DFT results

* a-SiO2 on a-InGaZnO4, In atom (bonded to 5 O at 1.97 to 2.34 Å; 3.1 Å from the defect's centre; 0.4 Å into the amorphous SiO2 from the interface) at an O vacancy with added H and F (charge +2; 0.3 Å into the amorphous InGaZnO4 from the interface) in a stack: HSE06 ΔSCF (remark: atoms' shifts narrowly missed their lab check; one small model of the interface; includes a wider rearrangement of the stack) core-level In 3d binding-energy shift (relative to the same atom without the defect) 0.85 eV
* a-Al2O3 on a-InGaZn4O7, In atom (bonded to 5 O at 2.06 to 2.19 Å; 2.3 Å from the defect's centre; 2.1 Å into the amorphous InGaZn4O7 from the interface) at an O vacancy (charge 0; 1.4 Å into the amorphous InGaZn4O7 from the interface) in a stack: r²SCAN ΔSCF on HSE06 geometries (remark: atoms' shifts narrowly missed their lab check; one small model of the interface) core-level In 3d binding-energy shift (relative to the same atom without the defect) 0.09 eV
* amorphous oxide with a metal composition of In:Ga:Zn = 2:3:1, In atom (neighbours O at 2.13, 2.18, 2.22, 2.25 and 2.41 Å; H at 1.90 Å; nearest metal Zn at 3.20 Å; 1.9 Å from the defect) at interstitial H (charge -1; as H on metal; nearest metals In at 1.9 Å, In at 2.0 Å, Ga at 3.0 Å, Ga at 3.2 Å and In at 3.4 Å): LAK ΔSCF on r²SCAN geometries (remark: not checked against measurements; a learned potential made the glass; the structure isn't a minimum in HSE06; usually not the lowest form at this charge; without the cell's charged background, about 0.2 eV higher per unit of positive charge) core-level In 3d binding-energy shift (relative to its element's mean in the defect-free film) 0.06 eV
* a-Al2O3 on a-InGaZnO4, In atom (bonded to 4 O at 2.07 to 2.31 Å and 1 S at 2.46 Å; bonded to the added S; 1.2 Å into the amorphous InGaZnO4 from the interface) at an O vacancy with added S (charge 0; 0.3 Å into the amorphous Al2O3 from the interface) in a stack: PBEsol ΔSCF on HSE06 geometries (remark: atoms' shifts narrowly missed their lab check; one small model of the interface; includes a wider rearrangement of the stack) core-level In 3d binding-energy shift (relative to the mean line inside the amorphous InGaZnO4 without the defect) 0.49 eV, initial-state part of the In 3d shift (relative to the mean line inside the amorphous InGaZnO4 without the defect) 0.57 eV, final-state (screening) part of the In 3d shift (relative to the mean line inside the amorphous InGaZnO4 without the defect) -0.08 eV
* amorphous In-Zn-O with In:Zn = 2:1, In atom (neighbours O at 2.03, 2.08, 2.14 and 2.51 Å; H at 1.78 Å; nearest metal Zn at 2.94 Å; 1.78 Å from the defect) at an O vacancy holding one H (charge +1; as H on metal; the missing O was bonded to 3 In; nearest metals In at 2.0 Å, In at 2.3 Å, In at 3.4 Å, In at 3.6 Å and In at 3.8 Å): LAK ΔSCF on r²SCAN geometries (remark: not checked against measurements; a learned potential made the glass; without the cell's charged background, about 0.2 eV higher per unit of positive charge) core-level In 3d binding-energy shift (relative to its element's mean in the defect-free film) 0.30 eV
* amorphous oxide with a metal composition of In:Ga:Zn = 10:1:1, In atom (neighbours O at 2.02, 2.11, 2.12, 2.17 and 2.18 Å; nearest metal Zn at 2.92 Å), quenched structure 5, no defects: HSE06 ΔSCF on r²SCAN geometries (remark: not checked against measurements; a learned potential made the glass) core-level In 3d binding-energy shift (relative to its element's mean in the defect-free film) -0.04 eV
* a-InGaZnO4 (cooling rate 3 K/ps), In atom (neighbours O at 2.11, 2.13, 2.17, 2.20, 2.28 and 2.44 Å; nearest metal Zn at 3.05 Å; 2.27 Å from the defect) at an O vacancy (charge +2; the missing O was bonded to 2 In and 2 Zn; nearest metals Zn at 2.1 Å, In at 2.2 Å, In at 2.3 Å, Zn at 2.5 Å and Ga at 2.7 Å): HSE06 ΔSCF on r²SCAN geometries (remark: not checked against measurements; a learned potential made the glass; includes a lasting rearrangement of the glass; without the cell's charged background, about 0.2 eV higher per unit of positive charge) core-level In 3d binding-energy shift (relative to its element's mean in the defect-free film) 0.02 eV
* amorphous In-Ga-Zn oxide (In:Ga:Zn = 3:1:2), In atom (with a share of the trapped electrons; neighbours O at 2.20, 2.28, 2.29 and 2.38 Å; H at 1.83 Å; nearest metal Ga at 2.63 Å; 1.83 Å from the defect) at an O vacancy with one H 2.8 Å away (charge -1; as H on metal; the missing O was bonded to 1 In, 1 Ga and 2 Zn; the metals nearest to the vacant site are Ga at 1.5 Å, In at 1.8 Å, Zn at 2.7 Å, Zn at 2.9 Å and Zn at 3.0 Å): r²SCAN ΔSCF (remark: not checked against measurements; a learned potential made the glass; it may ionize in a larger cell; metals trap two of the electrons, and in HSE06 such forms are almost never as stable as charge +1; without the cell's charged background, about 0.2 eV higher per unit of positive charge) core-level In 3d binding-energy shift (relative to its element's mean in the defect-free film) -0.69 eV
* zinc-blende InP (F-43m), N on P's site next to P on In's site, charge 0, atom: In with 1 N at 2.12 Å and 3 P at 2.58 to 2.61 Å, 2.1 Å from the defect: r²SCAN ΔSCF (remark: such values missed their lab check, which had only other elements; one k-point can split like atoms by about 0.3 eV) core-level In 3d binding-energy shift (relative to the perfect crystal) -0.32 eV, initial-state part of the In 3d shift (relative to the perfect crystal) -0.42 eV, final-state (screening) part of the In 3d shift (relative to the perfect crystal) 0.10 eV
* amorphous In-Zn-O with In:Zn = 1:5, In atom (with a share of the trapped electrons; neighbours O at 2.13, 2.14 and 2.15 Å; nearest metal Zn at 2.50 Å; 3.14 Å from the defect) at interstitial H (charge -1; as a hydroxyl; nearest metals Zn at 2.5 Å, Zn at 2.6 Å, Zn at 2.6 Å, Zn at 2.7 Å and In at 2.7 Å): HSE06 ΔSCF on r²SCAN geometries (remark: not checked against measurements; a learned potential made the glass; it may ionize in a larger cell; metals trap two of the electrons, and in HSE06 such forms are almost never as stable as charge +1; includes a lasting rearrangement of the glass; without the cell's charged background, about 0.2 eV higher per unit of positive charge) core-level In 3d binding-energy shift (relative to its element's mean in the defect-free film) -0.45 eV
* amorphous In-Ga oxide (In:Ga = 2:1), In atom (neighbours O at 2.04, 2.13, 2.24, 2.27 and 2.30 Å; H at 1.84 Å; nearest metal In at 3.18 Å; 1.84 Å from the defect) at interstitial H (charge -1; as H on metal; nearest metals In at 1.8 Å, In at 2.0 Å, Ga at 2.7 Å, In at 3.5 Å and In at 3.6 Å): LAK ΔSCF on r²SCAN geometries (remark: not checked against measurements; a learned potential made the glass; usually not the lowest form at this charge; includes a lasting rearrangement of the glass; without the cell's charged background, about 0.2 eV higher per unit of positive charge) core-level In 3d binding-energy shift (relative to its element's mean in the defect-free film) -0.25 eV
* amorphous In-Ga-O with In:Ga = 1:5, In atom (with a share of the trapped electrons; neighbours O at 2.11, 2.18, 2.22 and 2.47 Å; nearest metal Ga at 2.68 Å; 3.66 Å from the defect) at interstitial H (charge -1; as a hydroxyl; nearest metals Ga at 2.2 Å, Ga at 2.3 Å, Ga at 2.3 Å, Ga at 2.6 Å and Ga at 2.7 Å): HSE06 ΔSCF on r²SCAN geometries (remark: not checked against measurements; a learned potential made the glass; metals trap two of the electrons, and in HSE06 such forms are almost never as stable as charge +1; includes a lasting rearrangement of the glass; without the cell's charged background, about 0.2 eV higher per unit of positive charge) core-level In 3d binding-energy shift (relative to its element's mean in the defect-free film) -0.42 eV